Simulation summary

Formula, Symmetry, Case, Functional, Result
ZrNiSi2, Cmcm, "(001) surface, 3.8 Å film", HISS, density of states within about 0.2 eV of the Fermi level 0.360 states/eV per atom
NiSe2, P-3m1, "sheet, 5 layers", DFT-LDA, density of states within about 0.2 eV of the Fermi level 0.471 states/eV per atom
Zn3NiPt, C2/c, "(010) slab, slab thickness = 13.6 Å", WC, density of states within about 0.2 eV of the Fermi level 0.310 states/eV per atom
AgTeSe4, P2/c, "(110) surface, 7.9 Å film", OFR2, density of states within about 0.2 eV of the Fermi level 0.441 states/eV per atom
CuPtZr4, I422, "(100) slab, slab thickness = 13.3 Å", r2SCAN meta-GGA, density of states within about 0.2 eV of the Fermi level 1.071 states/eV per atom
LaBa4O5, I4, "(100) slab, slab thickness = 4.3 Å", r2SCAN meta-GGA, density of states within about 0.2 eV of the Fermi level 0.267 states/eV per atom
HfCu2Rb2Te4, C2/m, -, TM, density of states within about 0.2 eV of the Fermi level 0.112 states/eV per atom
AlScGe, -, "slab model of the (100) surface, roughly 8 angstroms thick, using the ordered phase's crystallographic axes, outermost aluminum atoms replaced by thallium", r2SCAN meta-GGA, density of states within about 0.2 eV of the Fermi level 0.511 states/eV per atom
Al2CoHf, Cmcm, "(001) slab, slab thickness = 13.2 Å", HSE06 hybrid DFT, density of states within about 0.2 eV of the Fermi level 0.220 states/eV per atom
ordered Sr0.5Ca2.5Zn2, P4/mmm, -, r2SCAN+rVV10, density of states within about 0.2 eV of the Fermi level 0.779 states/eV per atom
LaMg2As2, -, "slab model of the (10-11) surface, roughly 10 angstroms thick, using the ordered phase's crystallographic axes, outermost arsenic atoms replaced by antimony", GGA-PBEsol, density of states within about 0.2 eV of the Fermi level 0.510 states/eV per atom
PtCu2Al2, P3m1, "(11-20) surface, 8.1 Å film", GGA-PBEsol, density of states within about 0.2 eV of the Fermi level 0.436 states/eV per atom
IrRuMgGe, F-43m, "(110) slab, slab thickness = 4.3 Å", MS1, density of states within about 0.2 eV of the Fermi level 1.360 states/eV per atom
Ru3Nb5, P4/mmm, -, HSE06 hybrid DFT, density of states within about 0.2 eV of the Fermi level 0.732 states/eV per atom
RhRu3, Imm2, "(100) slab, slab thickness = 8.1 Å", HSEsol, density of states within about 0.2 eV of the Fermi level 0.953 states/eV per atom
CrMo4W4, Fmmm, "(010) slab, slab thickness = 18.7 Å", HSE06 hybrid DFT, density of states within about 0.2 eV of the Fermi level 0.438 states/eV per atom
Al3Pt2Rh, P4/mmm, "(110) slab, slab thickness = 6.2 Å", optB86b-vdW, density of states within about 0.2 eV of the Fermi level 0.455 states/eV per atom
Pt2CuZn, I4/mmm, -, r2SCAN meta-GGA, density of states within about 0.2 eV of the Fermi level 0.337 states/eV per atom; mean Fermi velocity 8.380 10⁵ m/s
Bi2In2Ba2P, C2/m, "(010) slab, slab thickness = 8.6 Å", r2SCAN meta-GGA, density of states within about 0.2 eV of the Fermi level 0.072 states/eV per atom
Ga3ZnSc3Ge2, P-62m, "(10-10) slab, slab thickness = 17.6 Å", GGA-PBEsol, density of states within about 0.2 eV of the Fermi level 0.458 states/eV per atom
GaZnMg, P-6m2, -, GGA-PBEsol, density of states within about 0.2 eV of the Fermi level 0.321 states/eV per atom; mean Fermi velocity 11.77 10⁵ m/s; shear modulus (Hill average) 20.32 GPa; Young's modulus (Hill average) 54.83 GPa; elastic constant C11 109.6 GPa; elastic constant C12 57.89 GPa
Pd2W, Immm, -, DFT-LDA, density of states within about 0.2 eV of the Fermi level 0.593 states/eV per atom; mean Fermi velocity 4.899 10⁵ m/s
Sn6Au3NiPd2, C2/m, "(110) slab, slab thickness = 8.1 Å", HSE06 hybrid DFT, density of states within about 0.2 eV of the Fermi level 0.419 states/eV per atom
AuSc, Pm-3m, -, OFR2, density of states within about 0.2 eV of the Fermi level 0.667 states/eV per atom; mean Fermi velocity 5.667 10⁵ m/s